Computed values

crystal  space group  case  theory  remark  computed band gap [eV]  experiment
FeNi3  #139  with the lattice vectors of Ni3Sn  HSE06  -  0.00  -
La2Zr2O7  Fd-3m  +2% biaxial strain in the (001) plane  HSE06  -  5.51  -
ZnCr2C  #166  -  PBEsol+DMFT  -  0.00  -
BiSc3N  #221  -  PBEsol  -  0.00  -
Zn2BaSi  #160  -  r2SCAN  -  0.00  -
Bi2FeNb6  #189  -  OFR2  -  0.00  -
AgPdHf  #107  [110] axis strained by +1%, remaining dimensions unchanged  HSE06  -  0.00  -
Co4NbB2  #65  ISPIN = 1  BEEF-vdW  -  0.00  -
CrMnSb2O8  Cmmm  -  HSE06  -  1.98  -
SrGa2O4  Pnma  -  evGW0@r2SCAN  -  5.05  SrGa2O4 (phase not stated): optical gap 4.7 eV (optical absorption)
In5P2As2Sb  #160  -  HSEsol  -  0.00  -
Pd4Pt2Cu2Fe  #44  -  PBEsol+DMFT  -  0.00  -
Co2CeBaO6  #123  -  optPBE-vdW  -  0.00  -
Mo2HfSe8  #164  -  sX-LDA  -  0.48  -
Ba3Mg2Cu2Bi4  P-3m1  -  B1WC  -  0.63  -
GaCoRuV  #99  -  HSE06  -  0.00  -
SnTi2S3Se3  #156  uniaxial strain ∥ [1-100]: -1.5%  BEEF-vdW  -  0.00  -
TeSe3O8  C2  -  RS-DDH  -  4.12  -
Al4CoRhPt2  #65  -  r2SCAN  -  0.00  -
PtLa2  #62  -  r2SCAN  -  0.00  -
CsCl-type CoSi  -  uniaxial strain ∥ [001]: +0.8%  PBEsol+DMFT  -  0.00  -
RuAs4  #20  -  HSE06  -  1.04  -
SbAsTe3  #6  Pm-ordered, unlike-pair fraction 50%  LDA  doubtful: the gap is so narrow that the bands may be crossed or inverted  0.14  -
Tl2PtF6  #164  uniaxial strain ∥ [1-100]: -1.5%  HSE06  -  3.82  -